{"compound": "clean m-HfO2(001)", "system": "surface Hf atom (bonded to 5 O and H; 0.9 Å below the adsorbate-free surface's top heavy atom; one of 2 alike) beside reacted GeH4 (split into GeH3 (on O) and H (on Hf)), coverage = 0.95/nm2", "method": "HSE06 ΔSCF on r2SCAN+rVV10 geometries", "remark": "its lab check passed, but had no case like this; the surface is metastable, as it has a lower form; its calibration, in a metal, may not carry over; other products may be lower; less sure for a transition metal in a compound", "Hf 4f7/2 BE (vs. E_vac of the adsorbate-free surface, one-point calibration to experiment) [eV]": 22.10}